DFT results

Within rev-vdW-DF2, a bilayer of GaSe-type Ga2SeTe (Te-Ga-Ga-Se from the bottom) on SnSe2 in AbC CbbC stacking (stacking notation starts at the bottom, capitals mark anions, common in-plane lattice imposed on the layers) (remark: not checked against measurements; rough, as the gap is nearly or fully closed; sensitive to the choice of valence shells) is found to have an energy relative to AbC AccA stacking of 95.69 meV per unit cell and an interlayer gap Δz between the interfacial atomic planes of 3.943 Å.

a bilayer of GaSe-type GaInSe2 (Se-In-Ga-Se from the bottom) on ZrSe2 in AbC CbbC stacking (stacking notation starts at the bottom, capitals mark anions, common in-plane lattice imposed on the layers) was studied in r2SCAN+rVV10 (remark: not checked against measurements), where its energy relative to AbC AccA stacking equals 75.89 meV per unit cell, its interlayer gap Δz between the interfacial atomic planes equals 3.745 Å and its change in electrostatic potential from the bottom vacuum to the top vacuum equals 375.2 mV.

Within HSE06-D3(BJ) on r2SCAN+rVV10 geometries, a bilayer of GaSe-type Ga2SSe (Se-Ga-Ga-S from the bottom) on PtSe2 in AbC BaaB stacking (stacking notation starts at the bottom, capitals mark anions, common in-plane lattice imposed on the layers) (remark: not checked against measurements; sensitive to the layer spacing, which this method didn't relax) is found to have an energy relative to AbC AccA stacking of -2.19 meV per unit cell.

Within rev-vdW-DF2, an antiparallel bilayer of GaSe-type AlSe on SnS2 in AbC BaaB stacking (sites lettered from the bottom, anions in capitals, strained to a common lattice) (remark: not checked against measurements; sensitive to the choice of valence shells) is found to have an energy relative to AbC AccA stacking of 7.20 meV per unit cell and an interlayer gap Δz between the interfacial atomic planes of 3.117 Å.